Within PBE, Sc5AlN6 (space group C2/m) (+0.8% biaxial strain in the (001) plane) is found to have a volume per atom of 11.1 Å³ per atom.